1. hexagonal WC (tungsten monocarbide) [P$\bar{6}$m2, No. 187], sulfur interstitial migration, in its stable configuration S displaces C and occupies its site, at the highest-energy transition state for 3D diffusion, S coordinated by 3 W and 6 C: r2SCAN Bader charge on S -0.24 e, QTAIM atomic basin volume of S 9.5 Å³
2. fluorinated wurtzite ZnO(0001) (5.6 bridging F nm⁻²), etch step *ZnF + HF(g) → *ZnF-F + H (on 1 O), where F is shared with Zn and Zn (HF splitting its H-F bond), Zn site with starting neighbours O 1.93 Å, O 1.93 Å, O 1.94 Å, F 2.07 Å, cell area 1.08 nm²: r2SCAN+rVV10 (remark: the polar slab has an unscreened field) Δμ$_{z}$ per cell (surface with adsorbed products − initial surface, z pointing out of the surface) -0.08 e Å
3. hydroxylated (101) face of α-cristobalite SiO$_{2}$ with 4.9 OH nm⁻² present as single silanols, band of the symmetric C-H stretch of CH3 bonded to N (2 modes per cell) at the reacting site after the step O-HfCl3* + Me2NNH2 → O-HfCl2(NHNMe2)* + HCl (earlier: HfCl4 binds at O-H and loses Cl as HCl), 1.6 nm² surface cell: PBEsol (remark: not checked against measurements; the product may have lower forms) IR band intensity per simulation cell (electric field along the surface normal) 30 km/mol
4. Se at the site of a nitrogen dangling bond with three Ga neighbours, near the interface of an Al$_{2}$SiO$_{5}$ on GaN(0001) stack, 1.2 Å deep in GaN, interface 2, N-face (000$\bar{1}$) GaN/Al$_{2}$SiO$_{5}$: HSE06 (remark: one site in one model) M$_{tot}$ (spin) for charge state +1 1 μ_B, d$_{min}$ of the Se atom (bond to Ga, q = +1) 2.322 Å, intrinsic atomic orbital charge, Se atom, q = +1 -0.01 e, Hirshfeld spin moment of the N atom carrying the most spin, charge state +1 0.72 μ_B
5. bare (10$\bar{1}$0) face of GaN, N atom (bonded to 2 C and Si, and to Ga of the surface) of intact adsorbed SiMe3(NMe2), adsorbed at an areal density of 1.01/nm²: HSE06 ΔSCF on r2SCAN+rVV10 geometries (remark: not checked against measurements; at best metastable, as a reacted form is lower) N 1s core-level shift relative to N bonded to 2 C and one Si in gas-phase SiMe3(NMe2) 1.02 eV
6. beryllium- and titanium-codoped wurtzite AlN, with 8.33% and 8.33% of cation sites occupied, respectively, fully relaxed, one Al$_{40}$Be$_{4}$Ti$_{4}$N$_{48}$ SQS, uniform switching through the layered hexagonal (P6_3/mmc) structure: PBEsol (remark: the same calculation in r2SCAN+rVV10 missed its lab check; real films switch at far lower fields) intrinsic coercive field from max. dE/dP along the path, forward switching 17.9 MV/cm, E$_{c}$ (intrinsic, max. path slope, backward) 17.7 MV/cm
7. gaseous GaMe3(OMe2), name: (dimethyl ether)trimethylgallium: CCSD(T)//ωB97X-D3(BJ) (remark: not checked against measurements; the ion is at best metastable) vertical photodetachment energy of the anion (loosely associated fragments) 0.77 eV
8. gaseous Mo(NtBu)2Cl2, name: bis(tert-butylimido)dichloromolybdenum: G0W0@ωB97X-D3(BJ)//ωB97X-D3(BJ) (remark: not checked against measurements) E$_{B}$ of occupied level 13 (numbered from the HOMO, degenerate levels grouped) 13.4 eV, E$_{B}$ of occupied level 14 (numbered from the HOMO, degenerate levels grouped) 14.3 eV, E$_{B}$ of occupied level 15 (numbered from the HOMO, degenerate levels grouped) 15.5 eV, E$_{B}$ of occupied level 16 (numbered from the HOMO, degenerate levels grouped) 15.7 eV, E$_{B}$ of occupied level 17 (numbered from the HOMO, degenerate levels grouped) 16.0 eV, E$_{B}$ of occupied level 18 (numbered from the HOMO, degenerate levels grouped) 18.1 eV
9. Ni3Si [Pm-3m], Cd on Ni's site, rich limits set by the pure elements or spontaneous vacancies, ignoring other compounds: r2SCAN (remark: not checked against measurements) heat of solution of bulk cadmium at the Ni-rich limit 2.17 eV, heat of solution of bulk cadmium at the Si-rich limit 1.59 eV
10. Ga substituting for Mo in free-standing monolayer 2H-MoTe$_{2}$: HSE06 (remark: may be a broken-symmetry spin state; such sites, shapes and spins missed their lab check) total spin moment, charge state -2 1 μ_B
11. adsorbate-free Co (0001) facet, C atom (bonded to 3 H and Ga, and to Co of the surface) of intact adsorbed GaMe3, adsorbed at an areal density of 1.19/nm²: r2SCAN ΔSCF on r2SCAN+rVV10 geometries (remark: its lab check passed, but had no case like this; at best metastable, as a reacted form is lower) C 1s core-level binding energy relative to E$_{F}$ (calibrated against one experimental peak) 282.97 eV
12. second intermediate in the aqueous cleavage of the Ge-N bond of GeF3-NH2 (a cluster model of the oxidised surface of a nitride of Ge) by water, 3 further explicit waters, in pure water, associative path; at this point: adduct: ωB97M-V/SMD//B3LYP-D4 Ge–N(leaving group) Wiberg bond index 0.75, IAO charge on the central Ge atom 1.82 e, q$_{IAO}$(leaving N) -0.91 e, Wiberg bond index of the newly formed Ge–O bond 0.72
13. alpha-As2Te3 [C2/m], interstitial Ni: HSE06 (remark: a lower state may be missing; unreliable, as a larger cell changes the relaxation energy greatly; this method missed its lab check on levels) reorganization energy for electron capture by the q = +1 defect 0.20 eV
14. the aqueous conversion of [TiO(C5H7O2)2(H2O)] (distorted octahedral, singlet, ligand bound by 4 carbonyl O) to [TiO(C5H7O2)2] (square pyramidal, singlet, ligand bound by 4 carbonyl O), balanced by liquid water; ligand, in any protonation state: acetylacetonate: LC-ωPBE-D3(BJ)/SMD//B3LYP-D4 with no outer waters (remark: not checked against measurements) change in standard Gibbs free energy at 25 °C -6.4 kJ/mol
15. thermal ALD of CuAl on Al/Cu-terminated η2-CuAl(001) (axes b < c < a) from Cu(hfac)(cod), then Al(C2H5)3, doses: 10 Pa for 2 s then 100 Pa for 10 s, with 5 s purges, cod: 1,5-cyclooctadiene, hfac: hexafluoroacetylacetonate: a mean-field microkinetic model on rev-vdW-DF2 (worse than guessing on published processes) (remark: this model missed its lab check; the precursor already loosens a ligand as it lands; the model has no sink for the precursor's carbon, so any that stays limits growth; saturation is unsure, as dense layers rebuild the surface; no growth of CuAl, with solid Al2O3 favoured; that may be false, as this functional puts deposition too far uphill) net Al gain per ALD cycle at a substrate temperature of 100 °C 0.00 atoms/nm², net Cu gain per ALD cycle at a substrate temperature of 100 °C 0.00 atoms/nm²
16. elementary step SiI$_{4}$* → SiI$_{3}$* + I* at the Co/Si-terminated (110) surface of CoSi$_{2}$: harmonic transition-state theory on RPBE//rev-vdW-DF2 log10 of the reverse rate coefficient in s⁻¹ per surface site at 300 °C, for unit coverages of the reacting species 0.4, log10 of the reactive sticking coefficient at 300 °C -6.4
17. amorphous Si$_{2}$N$_{2}$O (NH$_{2}$: 1.7 nm⁻², OH: 3.4 nm⁻², NH: 3.4 nm⁻²), surface Si atom (bonded to O and N, and to 2 O of the adsorbate; 1.6 Å below the adsorbate-free surface's top heavy atom) beside reacted RuO4 (turned into H2NO4Ru (with NH2 from the slab, on Si)), adsorbed at an areal density of 0.85/nm²: HSE06 ΔSCF on r2SCAN+rVV10 geometries (remark: its lab check passed, but had no case like this; one small patch, and a learned potential made the glass; the surface is metastable, as it has a lower form; other products may be lower; less sure, as electrons probably drifted into a level that the hole pulls down) Si 2p3/2 core-level binding energy (CLBE, from the surface's pre-adsorption vacuum level, aligned to one measured peak) 107.00 eV, silicon 2p3/2 core-electron binding energy shift (ΔCEBE) from the same level in the substrate 0.30 eV
18. amorphous InGaZnO$_{4}$ with 6.9 OH/nm², band of the Ga-O stretch of OH bonded to Ga (one mode per cell) at the reacting site before the step O-H* + O-Si(SiCl3)Cl2* → (O)2Si(SiCl3)Cl* + HCl (earlier: Si2Cl6 binds at O-H and loses Cl as HCl; SiCl3 = trichlorosilyl), 1.2 nm² surface cell: r2SCAN+rVV10 (remark: not checked against measurements; one small patch, and a learned potential made the glass) IR band intensity per simulation cell (electric field along the surface normal) 22 km/mol
19. gas-phase protolysis WH2Cp2 + CH3CH2OH → WH2(CH3CH2O)Cp + CpH: r2SCAN-D4//ωB97X-D3(BJ) (remark: the same calculation in ωB97M-V missed its lab check on activation energies; part of the path wasn't followed, so the barrier may be higher) singlet TS enthalpy relative to isolated reactants (T = 298 K) 112.5 kJ/mol
20. aqueous reaction of HF with Si(NHSiH$_{3}$)$_{2}$(NH$_{2}$)–NHSiH$_{3}$ (a molecular model of silicon nitride) to cleave the Si–N linkage, explicit solvation by 3 further H2O, 1 mol dm⁻³ etchant, by an associative mechanism: ωB97M-V/SMD//B3LYP-D4 (remark: this method missed its lab check; the change with temperature is unreliable; probably overstates the barrier, as another protonated group would leave first; ωB97M-V's Si-N barriers are far below those from measured etch rates) log10(k$_{Eyring}$/s⁻¹) per bond at 80 °C with 1 mol/L etchant 1.4
21. Cu(acac)2 adsorbed on Al-terminated θ-CuAl2(001) precovered with 16.4 H per nm², 1.83 nm² cell, acac: acetylacetonate: rev-vdW-DF2 (remark: this method missed its lab check on clean surfaces; the surface itself rearranges; the layer rearranges into a higher form than its reference, and a lower one may exist; it may split as it lands; may include a further rebuilding of the surface; the clean surface was searched harder than the layer; it binds differently on the clean surface) ΔE$_{ads}$ relative to the clean surface (positive = weaker adsorption) 0.44 eV
22. 4H-SiC(0001) surface with 1 ML OH (one per outermost Si atom), ordered monolayer of the silanetriol C11H26O4Si (O-H* + R-Si(OH)3 → O-Si(OH)2R* + H2O, R = 11-hydroxyundecyl), packing density 3.49 molecules/nm², 2 per supercell: rev-vdW-DF2 (remark: on the hexagonally stacked one of this polytype's two terraces; the silanes aren't cross-linked) number of gauche defects in the tails 0 per cell, mean number of surface anchoring bonds 1 per molecule, average adsorbate–substrate bond length d(Si–O) 1.67 Å
23. the aqueous cleavage of the Ge-Si bond of GeH(SiH3)(OH)-SiH3 (a cluster model of SiGe) by water (helped by H3PO4), 3 further explicit waters, etchant at 1 mol/L, direct path with no adduct: ωB97M-V/SMD//B3LYP-D4 (remark: this method missed its lab check) complexation free energy at 25 °C (reactant complex minus separated reactants) 23.6 kJ/mol, relative free energy of the first TS at 25 °C (Ge–O formation, Ge–Si rupture and H transfer, separated reactants taken as zero) 168.8 kJ/mol, relative Gibbs free energy of INT1 vs. separated reactants (bond cleaved, new group bound to the central atom, 25 °C) 167.5 kJ/mol, relative Gibbs energy ΔG of INT2 (bond cleaved, incoming group bound to the central atom, 25 °C, separated reactants as zero) 168.1 kJ/mol, ΔG of the product complex vs. separated reactants (25 °C) -9.5 kJ/mol
24. AlH(CH3)2 adsorbed on Al-terminated Al3Ta(110) precovered with 8.6 CH3 per nm², 1.4 nm² cell: optB88-vdW//rev-vdW-DF2 (remark: the same calculation in rev-vdW-DF2 missed its lab check on clean surfaces; an adsorbed state may be short-lived; the layer has a lower arrangement that the search missed; it binds differently on the clean surface) ΔE$_{ads}$ relative to the clean surface (positive = weaker adsorption) 1.03 eV
25. polar orthorhombic HfO$_{2}$(111) thin film (space group Pca2_1) with gold (111) top and bottom electrodes shorted together, 6 cation planes thick, fcc Au strained to fit the film, abrupt single-domain model, polarization counted from cubic fluorite, at the interface that the polarization points toward: r2SCAN+rVV10 (remark: not checked against measurements; the electrode is strained by up to 7.7%; an electrode reconstructed) vertical distance between the outermost film cations and the electrode's surface plane 3.31 Å, corrugation of the electrode plane nearest the film 1.45 Å, areal Bader charge density of the nearer half of the electrode -1.15 e/nm², average net charge on the film's outermost oxygen atoms from Bader analysis -1.30 e, maximum height of the film's O atoms above its outermost cation plane 0.87 Å
26. amorphous In-Ga-Zn-O (In:Ga:Zn = 3:1:1), O atom (bonded to 2 In and 1 Ga at 1.89 to 2.20 Å), melt-quench model no. 6, without defects: r2SCAN with semicore states (remark: such values missed their lab check; a learned potential made the glass) ¹⁷O quadrupolar coupling constant C_Q 6.38 MHz
27. a single Ti adatom on Mo(110) under 3% of biaxial tension: transition-state theory on PBEsol with r2SCAN+rVV10's prefactor (remark: not checked against measurements) hopping rate per path in the easiest direction at 25 °C 2e+07 s⁻¹, hopping rate per path in the easiest direction at 100 °C 2.1e+08 s⁻¹, hopping rate per path in the easiest direction at 250 °C 3.3e+09 s⁻¹, hopping rate per path in the easiest direction at 400 °C 1.5e+10 s⁻¹
28. Pt/TiC(100) (single adatom, bare surface), non-reacted adsorption configuration: r2SCAN+rVV10 (remark: this method missed its lab check) energy gain on adsorption of an isolated atom, E(slab) + E(free atom) − E(adatom/slab) 4.85 eV
29. gaseous Ru(NMe2), name: (dimethylamido)ruthenium: binary-encounter-Bethe (BEB) theory on Hartree-Fock orbitals with an ωB97M-V threshold (remark: not checked against measurements; its ionization threshold is unsure) electron-impact TICS at 8 eV 0.316 Å², electron-impact TICS at 10 eV 1.30 Å², electron-impact TICS at 12 eV 2.32 Å², electron-impact TICS at 15 eV 4.15 Å²
30. amorphous In-Zn-O with In:Zn = 1:5, O atom (neighbours Zn at 1.84 Å (which has 4 O), Zn at 1.96 Å (4 O), Zn at 2.00 Å (5 O), In at 2.54 Å (5 O)), pristine, quenched model 2, 1 eV broadening, energies calibrated against the measured ZnO peak: r2SCAN with a full core hole (remark: not checked against measurements; a learned potential made the glass) O K-edge absorption cross section at the 1st of 4 peaks 0.74 Mb, absolute height of the 2nd of 4 peaks in the oxygen K-edge absorption spectrum 1.00 Mb, peak absorption cross section σ$_{peak}$ at the oxygen K edge (3rd peak out of 4) 0.50 Mb, O K-edge XAS intensity at the top of peak 4 of 4 (as a cross section) 0.39 Mb
31. NH$_{2}$/NH-terminated a-Si$_{3}$N$_{4}$ (4.3 NH$_{2}$ nm⁻², 4.3 NH nm⁻²), etch step (*N)2SiF2 + HF(g) → (*N)SiF3 + *NH (HF breaking the Si-N back bond, with a neighbouring group of the surface as the proton's relay; once the site has reacted with 1 HF), central Si with r(Si–F) = 1.59, 1.60 Å and r(Si–N) = 1.72, 1.73 Å before reaction, scissile bond 1.73 Å, A$_{cell}$ = 1.16 nm²: transition-state theory on RPBE//r2SCAN+rVV10 (remark: r2SCAN+rVV10 missed its lab check on barriers; its edge-sharing tetrahedra may be unusually reactive; one patch of a glass that a learned potential made; one site of one small amorphous model; the surface is metastable, as it has a lower form) log10 of the rate of passage through the TS in s⁻¹ per free site from the gas-phase reactant at 1 Torr and 250 °C -1.0, log10 of the rate of passage through the TS in s⁻¹ per free site from the gas-phase reactant at 1 Torr and 600 °C 0.8, log10 of the rate constant in s⁻¹ for reaction from the adsorbed state at 25 °C -0.3, log10 of the rate constant in s⁻¹ for reaction from the adsorbed state at 250 °C 5.6, log10 of the rate constant in s⁻¹ for reaction from the adsorbed state at 600 °C 8.8
32. H–Si(100)(2×1) with one Si–H bond per dimer atom, Ta atom (in a molecule with no bond to the surface; bonded to 5 N) of intact adsorbed Ta(NMe2)5, adsorbed at an areal density of 0.85/nm²: PBEsol ΔSCF on r2SCAN+rVV10 geometries (remark: not checked against measurements; less sure for a transition metal in a compound) core-level Ta 4f7/2 binding-energy shift relative to Ta bonded to 5 N in gaseous Ta(NMe2)5 -0.71 eV